{"compound": "orthorhombic In3P2Sb", "space_group": "Imm2, #44", "method": "PBEsol", "bulk modulus [GPa]": 57}
{"compound": "cubic AlCuRu", "space_group": "F-43m, #216", "method": "vdW-DF2", "bulk modulus [GPa]": 120}